DFT-PBEsol gives a neutral Cs vacancy defect in orthorhombic cesium aluminum hydride CsAlH₂ in Cmcm, no. 63 (64 atoms/cell) a calculated maximum bandgap in the neighbourhood of the Fermi energy of 0.891 eV and a calculated energy of the lowest unoccupied state relative to the highest occupied state of 0.000 eV.
DFT-r2SCAN predicts that orthorhombic As1 Sc5 Se4 in Immm, no. 71 has a D(E) averaged from about 0.4 eV below to about 0.4 eV above EF of 0.553 states/eV per atom.
DFT-HSE06 gives the (001) orthorhombic lithium ruthenium oxide LiRuO₃ surface in Pnma, no. 62 (5.0 Å thin film) (remark: doubtful: it includes the strain energy of another functional's geometry) an E_surf of 1.1 J m-2.
DFT-r2SCAN gives a neutral Ga vacancy defect in cubic TaRhCuGa intermetallic in F4̄3m, no. 216 (32 atoms/cell) a calculated maximum bandgap in the neighbourhood of the Fermi energy of 0.343 eV and a calculated energy of the lowest unoccupied state relative to the highest occupied state of 0.000 eV.
HISS gives tetragonal calcium niobium nickel arsenide Ca₂NbNi₃As₄ in P4̄m2, no. 115 a D(E) averaged from about 0.4 eV below to about 0.4 eV above EF of 0.335 states/eV per atom.
DFT-PBEsol predicts that trigonal Al4 B7 Ga1 P12 in P3m1, no. 156 (pair in the far arrangement) has a D(E) averaged from about 0.4 eV below to about 0.4 eV above EF of 0.052 states/eV per atom.
DFT-HSE06 predicts that the (100) tetragonal barium manganese iron arsenide BaMnFeAs₂ surface in I4̄m2, no. 119 (5.9 Å thin film) has a magnetic moment of 1.3 Bohr magnetons per atom.
DFT-PBEsol predicts that the (110) surface of Cd2SPo in I-42d (8.9 Å film) has a calculated VBM–CBM gap of 1.1 eV.
DFT-HSE06 predicts that the (001) monoclinic gold bismuth oxide AuBiO₂ surface in P2₁/m, no. 11 (11.8 Å thin film) has an E_surf of 0.1 J m-2.
optPBE-vdW predicts that neutral interstitial S in monoclinic hafnium zirconium sulfide HfZrS₄ in C2/c, no. 15 (36 atoms/cell) has a calculated maximum bandgap in the neighbourhood of the Fermi energy of 1.057 eV and a calculated energy of the lowest unoccupied state relative to the highest occupied state of 1.057 eV.
DFT-PBEsol predicts that a (100)-oriented surface of tetragonal FeNi₅Ga₂ intermetallic in I4/mmm, no. 139 (3.7 Å thin film) (remark: doubtful) has a D(E) averaged from about 0.2 eV below to about 0.2 eV above EF of 0.831 states/eV per atom and a spin polarization around the Fermi energy of -25.91 %.
HSE03 gives the (100) surface of Ni2Si in P4/nmm (8.5 Å film) a calculated VBM–CBM gap of 0.0 eV. In the lab, bulk Ni2Si (Pnma) shows a band gap of 0 eV (metallic, no gap).
DFT-r2SCAN predicts that a neutral Mg vacancy (next to 4 Ag, 8 Mg and 2 Zn) in Mg5Ag2Zn in Pbam (32-atom cell, from the pure elements) has an E_f of 0.5 eV.
DFT-HSE06 gives a neutral Ag vacancy defect (next to 10 Ag and 2 Ga) in tetragonal Ag₈Ga intermetallic in I4/mmm, no. 139 (27 atoms/cell) a D(E) averaged from about 0.4 eV below to about 0.4 eV above EF of 0.246 states/eV per atom.
DFT-HSE06 predicts that a sheet of In3GaTe3Se (remark: doubtful) has an ionization potential of 5.8 eV.
DFT-r2SCAN gives a neutral Sc vacancy in ScTiNi4Ga2 in P-6m2 (32-atom cell) a D(E) averaged from about 0.4 eV below to about 0.4 eV above EF of 0.682 states/eV per atom.